First-principles data

At the r2SCAN level, TiFeBiPbO6 (space group Imm2) (-0.5% equibiaxial strain in (100)) shows a volume of 13.2 Å³ per atom.

According to PBE, AlIn3P2As2 (space group R3m) has a volume of 26.4 Å³ per atom.